DFT results

Li3Ti3Ir3SnSi2 [Imm2] by HSE06 -> calculated band gap 1.83 eV
HfTaNb$_{2}$C$_{4}$ [Cmmm] by PBEsol -> calculated band gap 0.00 eV
BeCd$_{3}$S$_{2}$Te$_{2}$ [Cm] by r2SCAN50 -> calculated band gap 3.92 eV
InAl$_{3}$AsBi$_{3}$ [Amm2], on the lattice of InAl3AsSb3 by CAM-B3LYP -> calculated band gap 2.66 eV
In3Al3As2N3Sb [Cm] by HSE06 -> calculated band gap 0.00 eV
Gd$_{3}$As$_{2}$Bi [P-3m1] by HSE06 -> calculated band gap 0.00 eV
K$_{2}$HgSe [Fm-3m] by HSE06 -> calculated band gap 2.43 eV
Cs$_{2}$PtF$_{4}$Cl$_{2}$ [I4/mmm], -1% uniaxial strain along [001] by MN12-SX -> calculated band gap 3.81 eV
InGaP$_{2}$ [P3m1], -0.75% uniaxial strain along [1-100] by PBEsol -> calculated band gap 0.60 eV [expt.: unstrained InGaP2 (phase not stated): band gap 1.8 eV]
TaPt [Cmcm], +3% biaxial strain in the (010) plane, other dimensions held by PBEsol -> calculated band gap 0.00 eV [expt.: unstrained TaPt (phase not stated): band gap 0 eV (a metal, no gap)]
Ga$_{2}$NAs [P3m1] by rSCAN (remark: doubtful: the cell isn't fully relaxed) -> calculated band gap 0.00 eV
CoPdSi$_{2}$ [Pmc2$_{1}$], on the lattice of IrPdSi2 by optB86b-vdW -> calculated band gap 0.00 eV